When stannite copper cadmium tin selenide is calculated with HSE06, the theoretical minimum direct band gap is 0.722 eV. In the lab, it shows a band gap of 0.94 eV (stannite, direct).
We ran B3LYP on Bi2 In1 Sb1 Te6 (space group Cm) and found that its theoretical minimum direct band gap is 1.221 eV.
We ran LDA on magnesium hexafluorostannate (space group Fm-3m) (at 16 GPa) and found that its theoretical minimum direct band gap is 5.832 eV.
We ran PBE0 on ordered LiCl0.5I0.5 (space group I-42d) (-3% biaxial strain in the (001) plane) and found that its theoretical minimum direct band gap is 6.312 eV.